DFT results

Task: estimate the derived from HSE06 and from an estimate of the branch point (r²SCAN+rVV10) result for CuPt-ordered Ga2AsP in R3m.
Answer: shifted height of the branch point above the conduction-band bottom -1.474 eV

Q: What does derived from HSE06 and from an estimate of the branch point (r²SCAN+rVV10) give for Al2InN3 in #36?
A: The shifted height of the branch point above the conduction-band bottom is -0.795 eV.

Q: What does derived from HSE06 and from an estimate of the branch point (r²SCAN) give for Zn5Se4S in R3m?
A: The shifted height of the branch point above the conduction-band bottom is -0.951 eV.

Q: What does derived from HSE06 and from an estimate of the branch point (r²SCAN+rVV10) give for barium tritelluride (BaTe3) in #113?
A: The shifted height of the branch point above the conduction-band bottom is -0.776 eV.